Si(111) terminated with one H per outermost Si atom, etch step (*Si)3SiH + H2O2(g) → (*Si)2SiH(OH) + *Si(OH) (H2O2 breaking the Si-Si back bond), 1.15 nm² cell by r2SCAN+rVV10 (remark: not checked against measurements) => adsorption energy before reaction (negative if bound) -0.20 eV, reaction energy (from the separated reactants to the product) -3.51 eV
hydroxylated α-cristobalite SiO2(101) with 4.9 single silanols per nm², reaction O-AlCl2* + H → O-AlCl* + HCl (ligand's removal by a hydrogen atom; following O-H* + AlCl3 → O-AlCl2* + HCl; the grafted Al is bonded to one O and one OH of the surface), 1.63 nm² cell by RPBE//r2SCAN+rVV10 (remark: not checked against measurements) => adsorption energy before reaction (negative if bound) 0.08 eV, reaction energy (from the separated reactants to the separated products) 0.52 eV, reaction energy (from the separated reactants to the adsorbed products, before desorption) 0.48 eV, desorption energy of the gaseous product 0.03 eV
otherwise hydrogen-terminated Si(001) 2x1 surface, reaction SbH3(g) → SbH2* + H* (dissociative adsorption) at the two atoms of one dimer (bare Ge and bare Ge), 2.36 nm² cell by r2SCAN+rVV10 (remark: not checked against measurements) => adsorption energy before reaction (negative if bound) -0.77 eV, reaction energy (from the separated reactants to the product) -2.24 eV